{"compound": "ferrite (Fe)", "system": "Sc at a substitutional site (Sc(Fe))", "method": "GGA-PBEsol", "solute local moment [μB]": -0.2, "ΔM_tot (defective minus pristine cell) [μB]": -4.1}